Calculated properties

Formula, Case, Theory, Remark, Transition-state energy relative to the gas-phase reactant [eV]
step CH₃CH(CH₃)OH* → CH₃C(CH₃)OH* + H* on DMBD-precovered Ru(0001) (1.3 DMBD/nm²), "1.59 nm² cell, dmbd: 2,3-dimethylbutadiene", RPBE//rev-vdW-DF2, any barrier to entering the layer is left out, 1.30
reaction MoHCp(CO)3* → MoH(CO)3* + (Cp)* on Mo(110) precovered with 1.7 (Cp) per nm², 1.75 nm² of surface per periodic cell, RPBE//rev-vdW-DF2, "only an estimate, as no saddle converged", 0.67